Calculated properties

* TlInCl3 in P-3: r2SCAN+rVV10 volume per atom 30 Å^3/atom
* Ti6CS2 in C2/m: r²SCAN volume per atom 14 Å^3/atom
* LaPd6In6 in Immm: r²SCAN volume per atom 19 Å^3/atom
* Sc2Si3 in Fdd2: r²SCAN volume per atom 17 Å^3/atom